First-principles data

We ran LC-ωPBE-D3(BJ)/SMD//B3LYP-D4 on Ge–O bond scission in GeCl(OH)2-OGeH3, a molecular model of GeO2, via acidic hydrolysis with H3O⁺ in water (3 additional explicit water molecules, 1 M etchant, associative mechanism) (remark: this method missed its lab check) and found that its ΔG‡ at 25 °C (maximum rise in G from the reactants or any prior minimum) is 58.0 kJ/mol and its log10 of the reaction rate per bond in 1/s from the Eyring equation at 25 °C with 1 M etchant is 2.6.

When Si–O scission in Si(OH)3-OH by HF(aq) (3 additional explicit water molecules, 1 M etchant, associative mechanism) is calculated with ωB97M-V/SMD//B3LYP-D4 (remark: this method missed its lab check), the ΔG‡ at 25 °C (maximum rise in G from the reactants or any prior minimum) is 64.0 kJ/mol, the log10 of the reaction rate per bond in 1/s from the Eyring equation at 25 °C with 1 M etchant is 1.6 and the common logarithm of the per-bond second-order rate constant k2 in L mol⁻¹ s⁻¹ (Eyring theory, 25 °C, infinite dilution) is 1.6.

When the aqueous cleavage of the As-O bond of As(OH)2-OAs(OH)2 (a cluster model of the native oxide of a III-V compound of As) by H2O2 (keeping its O-O bond) (plus 3 explicit H2O, etchant conc. 1 M, proceeding associatively on a path other than the lowest found) is calculated with ωB97M-V/SMD//B3LYP-D4 (remark: this method missed its lab check), the ΔG‡ at 25 °C (maximum rise in G from the reactants or any prior minimum) is 106.2 kJ/mol.

We ran PBE0-D3(BJ)/SMD//B3LYP-D4 on the aqueous cleavage of the Si-O bond of Si-OH at a corner of the cage Si4O6, whose other corners bear H (a cluster model of SiO2) by H3PO4 (plus 3 explicit H2O, etchant conc. 1 M, proceeding associatively on a path other than the lowest found) (remark: this method missed its lab check) and found that its ΔG‡ at 25 °C (maximum rise in G from the reactants or any prior minimum) is 51.0 kJ/mol.

We ran r2SCAN-D4/SMD//B3LYP-D4 on Si-N bond scission by aqueous HF in Si(NH2)2F-NH2 (a model cluster for Si3N4) (plus 3 explicit H2O, etchant conc. 1 M, proceeding associatively on a path other than the lowest found) (remark: this method missed its lab check; ωB97M-V's Si-N barriers are far below those from measured etch rates) and found that its ΔG‡ at 25 °C (maximum rise in G from the reactants or any prior minimum) is 45.7 kJ/mol.

We ran ωB97M-V/SMD//B3LYP-D4 on the aqueous cleavage of the Si-O bond of Si(OSiH3)2(CH3)-OSiH3 (a cluster model of a low-k organosilicate) by HF with HCl (3 further explicit waters, etchant at 1 mol/L, its parts already together, an alternative to the lowest path found, associative path) (remark: this method missed its lab check) and found that its ΔG‡ at 25 °C (maximum rise in G from the reactants or any prior minimum) is 81.3 kJ/mol.

We ran DLPNO-CCSD(T)/CBS//B3LYP-D4 plus ωB97M-V/SMD solvation on the aqueous cleavage of the Si-N bond of SiF3-NHSiH3 (a cluster model of silicon nitride) by water (helped by HF) (3 further explicit waters, etchant at 1 mol/L, associative path) (remark: this method missed its lab check; another path, with a much lower barrier, may be taken instead; rough, as its top isn't a saddle; ωB97M-V's Si-N barriers are far below those from measured etch rates) and found that its ΔG‡ at 25 °C (maximum rise in G from the reactants or any prior minimum) is 39.0 kJ/mol and its log10 of the reaction rate per bond in 1/s from the Eyring equation at 25 °C with 1 M etchant is 6.0.

We ran ωB97M-V/SMD//B3LYP-D4 on Si-O bond breaking in silicon oxynitride (modeled by the cluster Si(NHSiH3)(OSiH3)(OH)-OSiH3) by H2O with assistance from H3PO4 in aqueous solution (plus 3 explicit H2O, etchant conc. 1 M, proceeding associatively on a path other than the lowest found) (remark: this method missed its lab check) and found that its ΔG‡ at 25 °C (maximum rise in G from the reactants or any prior minimum) is 87.4 kJ/mol.

When Ge-Si bond oxidation in an aqueous medium with HO2⁻ as the oxidant (SiGe represented by a GeH2(SiH3)-SiH3 cluster) (stepwise oxidative pathway, 1 M etchant, 6 added explicit waters) is calculated with ωB97M-V/SMD//B3LYP-D4 (remark: this method missed its lab check; ωB97M-V's barriers for Ge and SiGe are far above those from measured etch rates), the ΔG‡ at 25 °C (maximum rise in G from the reactants or any prior minimum) is 52.3 kJ/mol, the log10 of the reaction rate per bond in 1/s from the Eyring equation at 25 °C with 1 M etchant is 3.6 and the common logarithm of the per-bond second-order rate constant k2 in L mol⁻¹ s⁻¹ (Eyring theory, 25 °C, infinite dilution) is 3.6.

When the aqueous cleavage of the Si-N bond of SiF3-NH2 (a cluster model of silicon nitride) by HF2⁻ (3 further explicit waters, etchant at 1 mol/L, a second alternative to the lowest path found, associative path) is calculated with DLPNO-CCSD(T)/CBS//B3LYP-D4 plus ωB97M-V/SMD solvation (remark: this method missed its lab check; rough, as a constrained structure stands in for a saddle; ωB97M-V's Si-N barriers are far below those from measured etch rates), the ΔG‡ at 25 °C (maximum rise in G from the reactants or any prior minimum) is 60.6 kJ/mol.

We ran ωB97M-V/SMD//B3LYP-D4 on the aqueous cleavage of the Si-O bond of Si(CH2Cl)(OH)2-OSiH3 (a cluster model of a low-k film or a silane's monolayer) by F⁻ (3 additional explicit water molecules, 1 M etchant, associative mechanism) (remark: this method missed its lab check) and found that its ΔG‡ at 25 °C (maximum rise in G from the reactants or any prior minimum) is 61.9 kJ/mol, its log10 of the reaction rate per bond in 1/s from the Eyring equation at 25 °C with 1 M etchant is 1.9 and its common logarithm of the per-bond second-order rate constant k2 in L mol⁻¹ s⁻¹ (Eyring theory, 25 °C, infinite dilution) is 1.9.

When the aqueous cleavage of the Ge-Si bond of GeH(GeH3)2-SiH3 (a cluster model of SiGe) by F⁻ (3 further explicit waters, etchant at 1 mol/L, direct path with no adduct) is calculated with PBE0-D3(BJ)/SMD//B3LYP-D4 (remark: this method missed its lab check; ωB97M-V's barriers for Ge and SiGe are far above those from measured etch rates), the ΔG‡ at 25 °C (maximum rise in G from the reactants or any prior minimum) is 181.1 kJ/mol and the log10 of the reaction rate per bond in 1/s from the Eyring equation at 25 °C with 1 M etchant is -18.9.

We ran r2SCAN-D4/SMD//B3LYP-D4 on the aqueous cleavage of the Si-O bond of SiH-O at a corner of the cage Si4O6, whose other corners bear H (a cluster model of hydrogen silsesquioxane) by HF with H3O⁺ (reactants plus 3 explicit H2O, preformed etchant complex conc. 1 M, associative mechanism) (remark: this method missed its lab check) and found that its ΔG‡ at 25 °C (maximum rise in G from the reactants or any prior minimum) is 41.4 kJ/mol and its common logarithm of the transition-state theory (TST) rate per bond per second with 1 molar pre-associated etchant at 25 °C is 5.5.

We ran ωB97M-V/SMD//B3LYP-D4 on HF2⁻ attack on Si(OH)2F-H in water leading to Si–H cleavage (3 additional explicit water molecules, 1 M etchant, associative mechanism) (remark: this method missed its lab check) and found that its ΔG‡ at 25 °C (maximum rise in G from the reactants or any prior minimum) is 54.2 kJ/mol, its log10 of the reaction rate per bond in 1/s from the Eyring equation at 25 °C with 1 M etchant is 3.3 and its common logarithm of the per-bond second-order rate constant k2 in L mol⁻¹ s⁻¹ (Eyring theory, 25 °C, infinite dilution) is 3.3.

We ran r2SCAN-D4/SMD//B3LYP-D4 on the aqueous cleavage of the Si-Si bond of Si(OSiH3)(SiH3)(OH)-SiH3 (a cluster model of silicon with oxygen) by HF (3 additional explicit water molecules, 1 M etchant, associative mechanism) (remark: this method missed its lab check) and found that its ΔG‡ at 25 °C (maximum rise in G from the reactants or any prior minimum) is 71.9 kJ/mol and its log10 of the reaction rate per bond in 1/s from the Eyring equation at 25 °C with 1 M etchant is 0.2.

When B–O bond cleavage in B(OH)2-OSi(OH)3 (a borosilicate glass cluster model) by HF in aqueous solution (3 additional explicit water molecules, 1 M etchant, associative mechanism) is calculated with r2SCAN-D4/SMD//B3LYP-D4 (remark: this method missed its lab check), the ΔG‡ at 25 °C (maximum rise in G from the reactants or any prior minimum) is 41.0 kJ/mol and the log10 of the reaction rate per bond in 1/s from the Eyring equation at 25 °C with 1 M etchant is 5.6.

When the Si-C bond-breaking step in wet etching of low-k OSG (modeled by the Si(CH3)2(OH)-CH3 cluster) by aqueous F⁻ (reactants plus 3 explicit H2O, etchant conc. 1 M, direct non-adduct route) is calculated with ωB97M-V/C-PCM//B3LYP-D4 (remark: this method missed its lab check), the ΔG‡ at 25 °C (maximum rise in G from the reactants or any prior minimum) is 167.1 kJ/mol and the log10 of the reaction rate per bond in 1/s from the Eyring equation at 25 °C with 1 M etchant is -16.5.

We ran r2SCAN-D4/SMD//B3LYP-D4 on the aqueous GeH(GeH3)(SiH3)-SiH3 + HF reaction (Ge–Si cleavage, SiGe cluster model) (reactants plus 3 explicit H2O, etchant conc. 1 M, direct non-adduct route) (remark: this method missed its lab check; ωB97M-V's barriers for Ge and SiGe are far above those from measured etch rates) and found that its ΔG‡ at 25 °C (maximum rise in G from the reactants or any prior minimum) is 175.3 kJ/mol and its log10 of the reaction rate per bond in 1/s from the Eyring equation at 25 °C with 1 M etchant is -17.9.

We ran LC-ωPBE-D3(BJ)/SMD//B3LYP-D4 on SiH(OH)2–GeH3 + H2O (aqueous Si–Ge cleavage, SiGe cluster model) (model with 3 extra explicit waters, reacting associatively in pure water) (remark: this method missed its lab check; a lower path may exist; ωB97M-V's barriers for Ge and SiGe are far above those from measured etch rates) and found that its ΔG‡ at 25 °C (maximum rise in G from the reactants or any prior minimum) is 92.8 kJ/mol and its decadic logarithm of the Eyring–Polanyi rate per bond in s⁻¹ at 25 °C in neat water is -3.5.

We ran ωB97M-V/C-PCM//B3LYP-D4 on the aqueous oxidation of the Ge-Si bond of GeH2(OH)-SiH3 (a cluster model of SiGe) by peracetic acid (3 further explicit waters, etchant at 1 mol/L, multistep oxidation) (remark: this method missed its lab check; ωB97M-V's barriers for Ge and SiGe are far above those from measured etch rates) and found that its ΔG‡ at 25 °C (maximum rise in G from the reactants or any prior minimum) is 81.4 kJ/mol and its log10 of the reaction rate per bond in 1/s from the Eyring equation at 25 °C with 1 M etchant is -1.5.

When aqueous-phase Si–N bond rupture by H3PO4 at a corner SiH-NH linkage (silicon nitride modelled as a Si4(NH)6 cage with H on its other corners) (reactants plus 3 explicit H2O, etchant conc. 1 M, direct non-adduct route) is calculated with ωB97M-V/SMD//B3LYP-D4 (remark: this method missed its lab check; ωB97M-V's Si-N barriers are far below those from measured etch rates), the ΔG‡ at 25 °C (maximum rise in G from the reactants or any prior minimum) is 15.6 kJ/mol and the log10 of the reaction rate per bond in 1/s from the Eyring equation at 25 °C with 1 M etchant is 10.1.

We ran ωB97M-V/SMD//B3LYP-D4 on cleavage of the Hf–O bond by the oxygen atom of NH2OH in a Hf(OH)3-OHf(OH)3 cluster representing HfO2 in water (3 additional explicit waters, etchant concentration 1 mol L⁻¹, via initial coordination of the entering ligand to the metal, not the lowest route located) (remark: this method missed its lab check; the metal has fewer neighbors than in many solids, so may react far more easily than its film; the metal may hold too few waters; ωB97M-V's barriers on metals are below measured ones; forms with a further bridge, which can be much lower, were left out) and found that its ΔG‡ at 25 °C (maximum rise in G from the reactants or any prior minimum) is 77.7 kJ/mol.

We ran PBE0-D3(BJ)/SMD//B3LYP-D4 on the aqueous cleavage of the Si-O bond of Si(CH3)(OH)2-OSiH3 (a cluster model of a low-k organosilicate) by HO2⁻ (keeping its O-O bond) (3 additional explicit water molecules, 1 M etchant, associative mechanism) (remark: this method missed its lab check) and found that its ΔG‡ at 25 °C (maximum rise in G from the reactants or any prior minimum) is 67.7 kJ/mol and its log10 of the reaction rate per bond in 1/s from the Eyring equation at 25 °C with 1 M etchant is 0.9.

When the aqueous cleavage of the Sn-O bond of Sn(OH)3-OIn(OH)2(H2O) (a cluster model of an oxide of In, Ga, Zn or Sn, such as IGZO or ITO) by H3PO4 (extra explicit waters: 3, etchant: 1 M, path: new group binds to the metal first) is calculated with PBE0-D3(BJ)/SMD//B3LYP-D4 (remark: this method missed its lab check; the metal has fewer neighbors than in many solids, so may react far more easily than its film; the metal may hold too few waters; ωB97M-V's barriers on metals are below measured ones; forms with a further bridge, which can be much lower, were left out), the ΔG‡ at 25 °C (maximum rise in G from the reactants or any prior minimum) is 64.4 kJ/mol and the log10 of the reaction rate per bond in 1/s from the Eyring equation at 25 °C with 1 M etchant is 1.5.